Calculations on SiH2(NEt2)2 adsorbed on a free sheet of graphene (coverage 0.77 × 10¹⁴ cm⁻², molecular state) with r2SCAN+rVV10 yield a shortest non-bonded adsorbate H to surface C distance of 2.78 Å.